Formula	Symmetry	Theory	Remark	net spin moment [μB/atom]
RbAgBi2Se4	#160	r2SCAN+rVV10	-	0.00
Li3DyS3	#148	r2SCAN	4f moments left out	0.00